{"compound": "PdSi", "space_group": "Pnma", "system": "free-standing 1.12 nm thick (100) film, 16 atomic layers, both faces Si-terminated and cut 0.97 Å above the next Pd layer, 300 K, current along [001]", "method": "RPBE on rescaled r2SCAN geometries", "remark": "not checked against measurements", "G_ball/W (ΔEF = -0.2 eV) [G₀/nm]": 3.44, "G_ball/W (ΔEF = -0.1 eV) [G₀/nm]": 4.37, "G_ball/W (ΔEF = +0.1 eV) [G₀/nm]": 6.20, "G_ball/W (ΔEF = +0.2 eV) [G₀/nm]": 6.11}
{"compound": "beta-Ga2O3", "space_group": "C2/m", "system": "Li on Ga's site next to Si on Ga's site, charge -1, at a 4-fold site of Ga and a 6-fold site of Ga, C1 symmetry, local vibrational mode: the 3rd highest of 4, mainly a stretch of O-Si", "method": "PBEsol at r2SCAN's lattice", "remark": "its lab check passed, but had no case like this", "harmonic frequency ω [1/cm]": 837}
{"compound": "OH-covered a-HfO₂ with 6.7 OH sites per nm²", "system": "reaction O-TiCl3* + H2O → O-TiCl2(OH)* + HCl (co-reactant's ligand exchange; following O-H* + TiCl4 → O-TiCl3* + HCl; the grafted Ti is bonded to one O and one OH of the surface), 1.19 nm² cell", "method": "HSE06-D3(BJ)//r2SCAN+rVV10", "remark": "one patch of a glass that a learned potential made", "calculated thin-slab band gap including surface states before the reaction [eV]": 3.99, "highest occupied level of the slab relative to the vacuum level before the reaction [eV]": -7.65, "E_LUMO of the slab vs. vacuum (before the step) [eV]": -3.66, "calculated HOMO–LUMO gap of the thin slab after reaction (including surface states, any gaseous by-product removed) [eV]": 4.05, "position of the slab's highest filled level on the vacuum scale following the reaction and release of any volatile product [eV]": -7.47, "lowest unoccupied orbital energy of the slab on the vacuum scale after the step, once any gaseous product has left [eV]": -3.42}
{"compound": "diffusion of the interstitial N along the coincidence interface of C54 TiSi2(001) with Ti-terminated TiN(111)", "system": "matched at 7:19 surface cells, rotated by 4.2°, TiN strained by -3.1% and -3.6%, with a the shortest axis and c the longest", "method": "RPBE", "remark": "the same calculation in r2SCAN missed its lab check; an idealized interface; the host has moments that may be an artifact; not relaxed in its magnetic state; the interface was relaxed in a higher electronic state", "migration barrier along [110] [eV]": 1.73, "in-plane migration barrier perpendicular to [110] [eV]": 1.73, "excess migration barrier over bulk for the easiest direction [eV]": 0.91, "migration barrier in the easiest direction minus the bulk's, plus the segregation energy [eV]": -1.35}
{"compound": "cubic diamond (carbon)", "system": "(Hᵢ + Sn_C) complex, in its lowest form at each charge", "method": "HSE06", "remark": "the pair may not be bound", "(0/+1) defect level above the top of the valence band [eV]": 2.92, "pressure coefficient of the (+1/0) charge transition level with respect to the valence band edge [meV/GPa]": 16, "pressure derivative of the (+1/0) level depth below the conduction-band minimum [meV/GPa]": -10}
{"compound": "aqueous-phase scission of the aluminum–nitrogen bond in Al(OH)₂(H₂O)-NHAl(OH)₂(H₂O) (a molecular model for AlN) by HBr", "system": "3 further explicit waters, etchant at 1 mol/L, its parts already together, an alternative to the lowest path found, direct path with no adduct", "method": "ωB97M-V/SMD//B3LYP-D4", "remark": "this method missed its lab check; the metal has fewer neighbors than in many solids, so may react far more easily than its film; the metal may hold too few waters; ωB97M-V's barriers on metals are below measured ones; forms with a further bridge, which can be much lower, were left out", "Δ‡G at 25 °C (greatest increase from the reactants or any preceding local minimum) [kJ mol⁻¹]": 80.0}
{"compound": "bare Ta(110) surface", "system": "surface Ta atom (bonded to H and 10 Ta, and to B of the adsorbate; 0.1 Å above the adsorbate-free surface's top heavy atom; one of 3 alike) beside the adsorbed product of the step BH3 → BH2* + H*, coverage 0.81 per nm²", "method": "r2SCAN on r2SCAN+rVV10 geometries", "remark": "the product may have lower forms", "Bader effective charge of tantalum in the ground state [e]": 0.29, "atoms-in-molecules (AIM) charge on Ta with the core vacancy present and its charge counted [e]": -0.45, "max–min spread in initial-state Ta 4f7/2 chemical shifts among like atoms [eV]": 0.34}
{"compound": "substrate-free ZrO₂ film with a thickness of 6 cation layers, cut parallel to the (100) plane of the polar Pca21 crystal", "system": "polar axis c, 1×2 cell, bare, doped with 1 Nb for Zr and 1 N for O per 51 Å² cell, dopants in the second cation layer", "method": "one-shot HSE06 on r2SCAN+rVV10 orbitals and geometries", "remark": "the same calculation in r2SCAN+rVV10 missed its lab check; the doped film is only metastable with the dopants in the middle", "Nb segregation energy relative to the central layer of the film, negative for favorable segregation [eV per Nb]": -0.135}
{"compound": "clean AlN(10-10)", "system": "reaction WF6 → WF5* + F* (dissociative adsorption), 0.93 nm² cell", "method": "r2SCAN+rVV10", "remark": "other bonds change too", "ZPE contribution to the overall reaction energy, from the separated reactants to the product [eV]": 0.02}
{"compound": "amorphous In-Ga-Zn oxide (In:Ga:Zn = 10:1:1)", "system": "In atom (bonded to 5 O; 3.20 Å from the defect) at an O vacancy with one H 2.5 Å away (charge -1; as H on metal; the missing O was bonded to 2 In and 1 Ga; the metals nearest to the vacant site are In at 1.4 Å, Ga at 1.6 Å, In at 2.2 Å, In at 3.2 Å and In at 3.5 Å)", "method": "r2SCAN", "remark": "not checked against measurements; a learned potential made the glass; metals trap two of the electrons, and in HSE06 such forms are almost never as stable as charge +1; without the cell's charged background, about 0.2 eV higher per unit of positive charge; with the core hole its sign may differ", "initial-state In 1s core-level binding energy shift relative to the In average in the defect-free film [eV]": 0.18, "initial-state contribution to the In 1s binding energy shift, referenced to the same atom with no defect present [eV]": -0.06}
{"compound": "hydroxylated α-cristobalite SiO₂(101) (single silanols, 4.9 OH/nm²)", "system": "O atom (in C2H7NOSb; bonded to H and Sb; accepting an H bond from O) of the adsorbed product of the step O-Sb(NMe2)2* + H2O → O-Sb(NMe2)(OH)* + HNMe2 (earlier: Sb(NMe2)3 binds at O-H and loses NMe2 as HNMe2), coverage 0.61 per nm²", "method": "r2SCAN ΔSCF on r2SCAN+rVV10 geometries", "remark": "not checked against measurements; the product may have lower forms", "initial-state component of the O 1s binding energy shift with respect to O coordinated by 2 H atoms in gaseous H₂O [eV]": 1.08}
{"compound": "organosilicate glass (SiCOH) with CH2 as a quarter of its bridges (modelled as Si32C16O48H32)", "system": "reaction Si-C + CH3OH → Si-OCH3 + H-C of one molecule with one Si-C bond, mean over 3 typical bonds", "method": "PBE0-D3(BJ) on r2SCAN+rVV10 geometries", "remark": "barely checked against measurements; the glass is a bond-switching model; probably about 0.2 eV too low, to judge by coupled cluster on molecules", "relative TS energy ΔETS (w.r.t. the gas-phase reactant and guest-free glass) [eV]": 1.93, "activation barrier ΔE‡ referenced to the molecule's most stable precursor state at the bond [eV]": 2.37}